ordered Sn0.375Si0.625 in #215; PW91 (remark: doubtful: it includes the strain energy of another functional's geometry); enthalpy of mixing ΔH_mix with respect to pure Fd-3m silicon and Fd-3m tin 146.8 meV per atom